compound; symmetry; method; calculated band gap [eV]; measured
Gd2S3-type yttria; -; HSE06 hybrid DFT; 4.33; Y2O3 (cubic, Ia-3): band gap = 5.6 eV
HfTa2Ge2; P4/mbm; MS2; 0.00; -